Simulation summary

r2SCAN run on tetragonal LaPdAl3 in #119 finished: ħω_p (intraband, unscreened) = 4.61 eV, smallest principal value of unscreened ħω_p = 4.49 eV, lowest plasmon excitation energy = 13.36 eV, absorptance averaged over the solar spectrum in the opaque limit = 43 %, luminous transmittance T_lum for a 10 nm thin film = 25 %, width of the energy range where the principal components of Re ε differ in sign = 0.00 eV